r²SCAN gives a Ga atom (bonded to 4 O; 3.61 Å from the defect) at interstitial H (charge -1; as H on metal; nearest metals In at 1.7 Å, Ga at 2.7 Å, Zn at 3.0 Å, Zn at 3.3 Å and Ga at 3.5 Å) in amorphous InGaZnO$_4$ with a low mass density of 5.24 g cm⁻³ (remark: such values missed their lab check; a learned potential made the glass; usually not the lowest form at this charge) a quadrupole coupling C_Q of ⁷¹Ga of -9.7 MHz and a field-gradient asymmetry η of 0.58.